crystal	space group	functional	result	lab value
tetragonal SrZrPt	P4/nmm	DFT (r2SCAN)	electrons per atom (filled shells, Zr 4d) 3.2; band centre from the Fermi level (filled shells, Zr 4d) -2.23 eV; electrons per atom (filled shells, Pt 5d) 9.0; band centre from the Fermi level (filled shells, Pt 5d) -3.85 eV	-
Li2CuF6	Pnnm	DFT (r2SCAN)	mean electron mass 24.00 m_e	-
triclinic Pd4Cu5Si	P-1	DFT (r2SCAN)	volume 13 Å³/atom	-
trigonal Ca2Ga2Se2S3	P-3m1	r²SCAN+rVV10	hole mass (in the ab plane) 0.94 m_e	-
cubic NbFeSn	F-43m	DFT (r2SCAN)	states at Fermi level with spin-orbit coupling 0.35 per eV per atom	-
FrCeAuS3	Cmcm	r²SCAN+rVV10	electron mass (along a) 14 m_e	-
BaZn2F7	P21/c	DFT (r2SCAN)	states at the Fermi level 0.43 per eV per atom	-
rhombohedral Ag3Zn2Ga6	R-3m	DFT (r2SCAN)	mean Bader charge (Ag) -0.16 e; mean Bader charge (Zn) 0.06 e; mean Bader charge (Ga) 0.06 e	-
scheelite-type SrZnF4	-	r²SCAN shifted to the HSE06 gap	refractive index at long wavelengths 1.46; electronic permittivity 2.13; refractive index at 589 nm 1.47; birefringence at long wavelengths 0.004; birefringence at 589 nm 0.004; Abbe number 97	refractive index = 1.455 (at 589 nm)
rhombohedral Mg3RhZn8	R3m	DFT (r2SCAN)	volume 15 Å³/atom	-
BaCa2LaNi	P4/mmm	DFT (r2SCAN)	electrons outside the atoms per formula unit 0.22	-
β-RbSmMo2O8	-	r²SCAN shifted to the HSE06 gap	refractive index at 589 nm (along a) 1.96; refractive index at 589 nm (along b) 1.96; refractive index at 589 nm (along c) 1.95	-
triclinic CsBi2Br7	P-1	r²SCAN+rVV10	band centre from the valence band top (filled shells, Br 4p) -1.40 eV	-
Ba2HoCu3O6	P4/mmm	r²SCAN+U	energy of formation -2.2 eV/atom	-
Rb4ThMo4O16	C2/c	DFT (r2SCAN)	r2SCAN gap without the coupling 4.08 eV	-
orthorhombic Tl2NiCl3F	Immm	hybrid DFT (HSE06)	calculated least direct gap 3.39 eV; calculated band gap with spin-orbit coupling 3.36 eV	-